Simulation summary

When an ordered monolayer of the thiol C11H24OS (R-SH → RS* + ½ H2, R = 11-hydroxyundecyl) on unmodified rhodium (111) (5.36 molecules per square nanometre, with 1 in the computational cell) is calculated with rev-vdW-DF2 (remark: this kind of calculation missed its lab check), the SAM thickness (uncoated surface's top atom to molecules' top atom, H atoms excluded) is 17.1 Å.